{"formula": "orthorhombic SiP", "sg": "Cmc21", "xc": "r²SCAN+rVV10", "shear modulus [GPa]": 25, "elastic modulus [GPa]": 61}
{"formula": "In1 Na1 Sn2", "sg": "P2₁2₁2₁", "xc": "r²SCAN", "volume [Å^3/atom]": 30}
{"formula": "I1 Nd1 Os1", "sg": "P3̄m1", "xc": "optB88-vdW", "crystallographic density Dx [g/cm3]": 8.23, "energy relative to the most stable decomposition products [meV atom⁻¹]": -19, "DOS(EF) [per eV per atom]": 0.47}
{"formula": "Ca1 Ni2 O4", "sg": "Cmcm", "xc": "r²SCAN", "crystallographic density Dx [g/cm3]": 5.35, "energy relative to the most stable decomposition products [meV atom⁻¹]": 48, "atomization energy per atom [eV atom⁻¹]": 4.93, "DOS(EF) [per eV per atom]": 0.18}